Simulation summary

MgAu2Ga in P63/mmc, (10-10) top surface, current in that plane and perpendicular to [-12-10], single crystal with fully diffuse surfaces / r²SCAN + a Boltzmann size-effect model (remark: not checked against measurements; its bulk resistivity comes from a calculation that missed its lab check) / 295 K resistivity of a square nanowire, 5 nm × 5 nm cross-section 61.2 μΩ-cm / 295 K resistivity of a square nanowire, 10 nm × 10 nm cross-section 42.8 μΩ-cm / 295 K resistivity of a square nanowire, 20 nm × 20 nm cross-section 31.9 μΩ-cm
third transition state in the aqueous cleavage of the Ge-O bond of GeCl(OH)2-OGeH3 (a cluster model of GeO2) by HF with H3O⁺, 3 further explicit waters, etchant at 1 mol/L, its parts already together, associative path; at this point: Ge-O breaks / ωB97M-V/SMD//B3LYP-D4 / Ge-O Wiberg bond order (bond to the leaving group) 0.07 / central Ge atomic charge (IAO) 1.66 e / q_IAO(leaving O) -0.80 e
ZnInGaO4 in R3m, no. 160, Ge(Zn), ordered cell, defect charge +2 / DFT-r2SCAN / on-site IFC of Ge (softest axis) 28.0 eV/Å² / Ge self-force constant in the principal direction of intermediate stiffness 35.2 eV/Å² / on-site IFC of Ge (stiffest axis) 35.2 eV/Å²
a 4-atom Rh cluster on α-cristobalite SiO2(101) with 4.9 Si-CH3 per nm², lowest form found, unreacted with the surface / HSE06+D3(BJ)//r²SCAN+rVV10 (remark: the same calculation in r2SCAN+rVV10 missed its lab check; rests on an intact structure that is metastable against reacting with the surface) / cohesive energy per atom of the adsorbed cluster, including its bonding to the surface, vs. free atoms (positive = bound) 2.26 eV / E_frag (2 + 2 atoms, fragments adsorbed) 2.95 eV
atomic Cl adsorbed on AlN(10-10), with one F on each top Al and one H on each top N, θ = 1.08 nm⁻² / RPBE-D3//r²SCAN+rVV10 (remark: not checked against measurements) / adsorbate binding energy Eb (more negative = stronger binding) -0.31 eV / E_ads (vs. ½ Cl2) 0.99 eV
HfO2(-111) (monoclinic, chlorinated, terminal Cl 2.3/nm², bridging Cl 6.9/nm²), bis(cyclopentadienyl)ruthenium adsorbed, surface cell area 1.31 nm², p = 10 Pa / transition-state theory on r²SCAN+rVV10 (remark: not checked against measurements; includes the strain of a crowded layer) / log10(θ) at adsorption-desorption equilibrium for the intact molecule, 250 °C, reactions ignored -7.9
amorphous Al2O3 with 7.2 F per nm², surface Al atom (bonded to 4 O and F, and to F of the adsorbate; 1.7 Å below the adsorbate-free surface's top heavy atom) beside intact adsorbed XeF2, coverage 0.90 per nm² / r²SCAN ΔSCF on r²SCAN+rVV10 geometries (remark: its lab check passed, but had no case like this; one small patch, and a learned potential made the glass; the surface is metastable, as it has a lower form; its calibration, in a metal, may not carry over; at best metastable, as a reacted form is lower) / EB(Al 2p3/2) (adsorbate-free surface E_vac = 0, calibrated to one experimental line) 81.93 eV
MeNH2 adsorbed on bare TiN(100), 0.86 intact molecules per nm² / vdW-DF2 (remark: the same calculation in r2SCAN+rVV10 missed its lab check; the program warned about an electronic state) / adsorbate binding energy Eb (more negative = stronger binding) -0.93 eV
gaseous AlCl2(SMe), name: dichloro(methanethiolato)aluminium / ωB97X-D3(BJ) / Hirshfeld charge of the aluminum atom 0.49 e / Hirshfeld atomic charge of each Cl -0.19 e / Hirshfeld charge on the methanethiolato ligand -0.11 e
gas-phase reaction Si(tBu)(OMe)3 → Si(OMe)3 + tBu / a collision-limit estimate on ωB97M-V//PBE0-D3(BJ) (remark: not checked against measurements) / upper bound on log10(k∞/s⁻¹) at 200 °C -20.6 / upper bound on log10(k∞/s⁻¹) at 300 °C -13.5 / upper bound on log10(k∞/s⁻¹) at 400 °C -8.5
amorphous In-Ga-Zn-O (In:Ga:Zn = 4:2:3), O atom (neighbours Ga at 1.86 Å (which has 4 O), Ga at 1.94 Å (6 O), Zn at 1.98 Å (4 O), In at 2.40 Å (6 O); 3.49 Å from the defect) at interstitial H (charge -1; as H on metal; nearest metals Zn at 1.7 Å, In at 2.0 Å, Ga at 2.5 Å, Zn at 3.0 Å and In at 3.1 Å) / HSE06 on r²SCAN geometries (remark: such values missed their lab check; a learned potential made the glass; usually not the lowest form at this charge; includes a lasting rearrangement of the glass) / ¹⁷O quadrupole coupling constant (C_Q) -2.47 MHz / asymmetry parameter η of the electric field gradient tensor 0.76
O diffusion into the Cu(111) surface, O coverage 2.0 atoms/nm², from the most stable surface site to the most stable subsurface site up to 2.15 Å deep / r²SCAN+rVV10 + harmonic transition-state theory on rescaled rev-vdW-DF2 geometries and vibrations / log₁₀ rate constant (s⁻¹) at 200 °C -4.8 / log₁₀ rate constant (s⁻¹) at 300 °C -1.7 / log₁₀ rate constant (s⁻¹) at 400 °C 0.4
dissociation of adsorbed cyclo[CH(SiCl)CHCHCHCH] into adsorbed Cp and SiCl on the Si-terminated (112) surface of tetragonal MoSi2 / r²SCAN+rVV10//rev-vdW-DF2 (remark: the same calculation in rev-vdW-DF2 missed its lab check; the surface itself rearranges) / activation barrier relative to the adsorbed reactant 0.92 eV
bare (0001)-oriented ruthenium surface, C atom (in C14H17Ru; bonded to H, 2 C and Ru, and to 2 Ru of the surface) of the adsorbed product of the step Ru(EtCp)2 → C14H17Ru* + H* (Ru(EtCp)2 dissociates at a C-H bond of an ethyl's CH3), θ = 0.99 nm⁻² / r²SCAN on r²SCAN+rVV10 geometries (remark: the product may have lower forms) / Bader charge on C in the ground state -0.24 e / Bader charge of C with the core hole (hole charge included) -1.20 e / ΔN_Bader of the adsorbate (core-hole state minus ground state, overestimates charge transfer) 0.69
amorphous In-Zn-O with In:Zn = 5:1, 10 non-hydroxyl O atoms (those within 4 Å of the defect) at interstitial H (charge +1; as a hydroxyl; nearest metals In at 2.5 Å, In at 2.7 Å, In at 2.8 Å, In at 2.8 Å and In at 2.9 Å) / DFT-r2SCAN (remark: not checked against measurements; a learned potential made the glass; without the cell's charged background, about 0.2 eV higher per unit of positive charge) / initial-state ⟨EB(defect) − EB(no defect)⟩ for the O 1s level of the same atoms -0.03 eV
LuCu2 in Imma, r2SCAN structure, axes a < b < c / HSE06 + Boltzmann transport with a constant mean free path (remark: not checked against measurements) / transverse Lorentz-force magnetoresistance Δρ/ρ (mean over three axes, B × MFP = 100 T nm) 3.0 % / transverse Lorentz-force magnetoresistance Δρ/ρ (mean over three axes, B × MFP = 1000 T nm) 64 % / three-axis-averaged longitudinal orbital magnetoresistance at Bλ = 100 T·nm 1.5 % / three-axis-averaged longitudinal orbital magnetoresistance at Bλ = 1000 T·nm 23 %
aqueous cleavage of the Ge-Ge bond of Ge(OGeH3)3-GeH3 (a cluster model of germanium under its native oxide) by water, neat H₂O, associative path, 3 added explicit H₂O / LC-ωPBE-D3(BJ)/SMD//B3LYP-D4 (remark: this method missed its lab check) / G(reactant complex) − G(separated reactants) at 25 °C 13.5 kJ/mol / G(first intermediate, adduct) − G(separated reactants) at 25 °C 95.4 kJ/mol / free energy of the Ge–Ge cleavage transition state TS2 at 25 °C relative to the reactants at infinite separation 167.8 kJ/mol / ΔG of the second intermediate vs. separated reactants (bond broken, new group bound to the center, 25 °C) 149.7 kJ/mol / relative free energy of TS3 (2 H transfers, 25 °C, isolated reactants = 0) 151.1 kJ/mol / ΔG(separated reactants → product complex) at 25 °C 7.6 kJ/mol
Cu-segregated Ru(0001)/wz-AlN(000-1) coincidence interface, N-terminated, area per solute 0.76 nm², supercell with 4:3 surface cells, rotation angle 30°, in-plane strains in AlN of 0.5% and 0.5% / DFT-PBEsol (remark: the same calculation in r2SCAN missed its lab check; an idealized interface, with no sites tried inside the AlN) / free-surface minus interface segregation energy per solute atom (Rice-Wang, negative = embrittling), with the solute on the Ru fracture surface -0.30 eV
reaction CH3C(C)CH2* + O* → CH3C(C)CH* + OH* on the W(110) surface / harmonic transition-state theory on RPBE//rev-vdW-DF2 / 200 °C forward rate constant per site at unit coverages, log10(k/s⁻¹) 0.3 / 300 °C forward rate constant per site at unit coverages, log10(k/s⁻¹) 2.5 / 400 °C forward rate constant per site at unit coverages, log10(k/s⁻¹) 4.1 / base-10 logarithm of the per-site reverse rate constant in s⁻¹ at 300 °C and unit coverages 7.9
β-Si3N4, Ti(Si), uncharged defects, concentration 1×10^20 cm^-3 / HSE06 (partly with r²SCAN force constants) + T-matrix and Boltzmann transport (remark: the same calculation in r2SCAN missed its lab check; this method makes the pure crystal's conductivity far too high) / mean phonon scattering rate at 2 THz due solely to defect-induced IFC changes 0.47 ns⁻¹ / mean phonon scattering rate at 3 THz due solely to defect-induced IFC changes 5.5 ns⁻¹ / mean phonon scattering rate at 4 THz due solely to defect-induced IFC changes 8.8 ns⁻¹ / mean phonon scattering rate at 6 THz due solely to defect-induced IFC changes 62 ns⁻¹ / mean phonon scattering rate at 8 THz due solely to defect-induced IFC changes 92 ns⁻¹ / mean phonon scattering rate at 12 THz due solely to defect-induced IFC changes 73 ns⁻¹
dissociative electron attachment to gas-phase C2F5CH2OH forming OH⁻ and CF3CF2CH2, parent molecule: 2,2,3,3,3-pentafluoro-1-propanol / PBE0-D3(BJ)//ωB97X-D3(BJ) (remark: not checked against measurements) / thermodynamic threshold (T = 0 K) 2.29 eV
formation of MoO(CH3O)(OH)Br2 from MoO2Br2 and CH3OH via gas-phase addition / ωB97X-D3(BJ) / H···O separation in the product after cleavage of this bond 4.14 Å / H–O Mayer bond order in the product (broken bond) 0.00 / new Mo–O bond length in the product 1.83 Å / MBO of the newly formed Mo–O bond in the product 1.10 / new H–O bond length in the product 0.96 Å / MBO of the newly formed H–O bond in the product 0.94
initially bare (110) surface of RuO2 after replacing 3.4 O per nm² with 2 Cl each, reaction O(surface) + Cl2(g) → 2 Cl(surface) + 1/2 O2(g), 1.18 nm² surface cell / RPBE//r²SCAN+rVV10 (remark: not checked against measurements; its electronic state is in doubt) / ΔEr averaged over coverage from 0 to this value -0.75 eV
Mo in Im-3m, no. 229, one nitrogen atom captured by a single vacancy / DFT-r2SCAN (remark: not checked against measurements) / log10 of the vacancy-to-host-atom ratio at which half of the nitrogen is trapped at 100 °C -27.0 / log10 of the vacancy-to-host-atom ratio at which half of the nitrogen is trapped at 400 °C -15.1 / log10 of the vacancy-to-host-atom ratio at which half of the nitrogen is trapped at 800 °C -9.5